| formula | case | method | remark | ETS relative to neutral DB + NH3(g) [eV] | final-state energy relative to the isolated neutral dangling bond and gas-phase NH3 [eV] |
|---|---|---|---|---|---|
| a Si dangling bond (backed by three O) near the interface of SiO2 on Si(001) (model 2) | 2.6 Å into the amorphous SiO2 from interface 1, total charge 0, reaction: Si• + NH3 → Si-NH2 + H | r2SCAN+rVV10 | one path at one site in one model; the bonds that change differ from those named; the released atom ends up bonded, not free; only one step of a longer route, starting from an intermediate; not checked against measurements | -0.20 | -1.11 |